NaNbN2 in R-3m
functional: r2SCAN meta-GGA
shear elastic modulus: 103 GPa
modulus of elasticity: 249 GPa